When a Sn–Cu defect pair (Sn(Si)–Cu(i)) in α-quartz silicon(IV) oxide (charge 0, spin 1/2, about C1 symmetry, nucleus: Cu with 3 O at 1.97 to 2.05 Å, part of the defect, 3.0 Å from the atom with the most spin) is calculated with HSE06 (remark: transition-metal guests' couplings missed their lab check; this charge is never the stable one), the ⁶³Cu principal hyperfine coupling constant (smallest in magnitude) is -12.5 MHz, the intermediate-magnitude principal value of the ⁶³Cu hyperfine tensor is -20.5 MHz, the principal value of A(⁶³Cu) with the largest magnitude is -29.3 MHz and the ⁶³Cu Fermi contact term due to core polarisation is -2.84 MHz.